Formula; Symmetry; Case; Method; Remark; Result
YBiV2O8; I-4m2; -; GGA-PBEsol; -; Debye temperature derived from elastic moduli 398.7 K
LaZr2CrN4; P21/m; -; HSE; -; density of electronic states g(E) within roughly 0.4 eV on either side of the Fermi level 0.295 states/eV per atom
BiTeSe4; P2/m; atomically thin sheet, layer count 2; r²SCAN; -; density of electronic states g(E) within roughly 0.2 eV on either side of the Fermi level 0.449 states/eV per atom
V4W3; I4/mmm; neutral tungsten monovacancy (v_W) (14-fold site), periodic cell with 35 atoms; r²SCAN; -; density of electronic states g(E) within roughly 0.4 eV on either side of the Fermi level 1.076 states/eV per atom
ZrSnGeSiO8; Pm; -; r²SCAN; -; cell volume per atom 10 Å³ per atom
TaNbZn2; P4mm; -; HSE03; -; "density of electronic states g(E) within roughly 0.4 eV on either side of the Fermi level 0.699 states/eV per atom; formation energy referenced to the P4/nmm phases of TaZn and NbZn -1.205 meV atom⁻¹"
K5RbBr6; Cm; -; DFT-LDA; -; me* 0.35 mₑ
ScPtAl; Pnma; (001) surface, 11.3 Å film; HSE12s+SOC; -; calculated VBM–CBM gap 0.0 eV
Cd5SSe4; I-4; neutral cadmium monovacancy (V_Cd) (next to 1 S and 3 Se), periodic cell with 30 atoms; PBE0; doubtful: the moment doesn't fit the electron count, so bands are partly filled on this k-mesh; "calculated maximum bandgap in the neighbourhood of the Fermi energy 1.363 eV; calculated E_gap (HOMO-LUMO) 0.000 eV; total spin magnetic moment of the cell 1.75 μB; largest local magnetic moment (spin contribution) 0.430 μB"
YbAuSb; P63mc; -; GGA-PBEsol; doubtful: the average over energy may be far from the value at the Fermi level itself, and can even change the other way; density of electronic states g(E) within roughly 0.2 eV on either side of the Fermi level 0.484 states/eV per atom
MgLa2Pt3Sn4; C222; tin-site gallium (Ga_Sn) (site 3 of 3), 1 out of 12; GGA-PBEsol; -; ΔE_sub 0.1 eV
Ba2Au3Cu; Fmmm; neutral hydrogen interstitial (H_i), periodic cell with 36 atoms; GGA-PBEsol; -; density of electronic states g(E) within roughly 0.4 eV on either side of the Fermi level 0.380 states/eV per atom